compound, space group, case, theory, result
orthorhombic silicon disulfide, -, -, r²SCAN+D3(BJ), calculated bandgap energy 3.14 eV
ordered ScTe0.5Se0.5, "P-6m2, hexagonal", -, LDA, density of states within about 0.2 eV of the Fermi energy 0.690 states/eV per atom; average electron speed at the Fermi level 3.092 10⁵ m/s; modulus of rigidity (Hill average) 49.98 GPa; modulus of elasticity (Hill average) 125.5 GPa; elastic modulus C11 126.8 GPa; elastic modulus C12 43.81 GPa
D022 VPt3, -, +0.75% uniaxial strain parallel to [110], r2SCAN, lowest optical-branch frequency at the BZ center (negative for an imaginary mode) 110.5 cm⁻¹
Na3 O3 Y1, "Pm-3m, cubic", in the Na3LaO3 lattice, HSE06, calculated minimum direct band gap 2.957 eV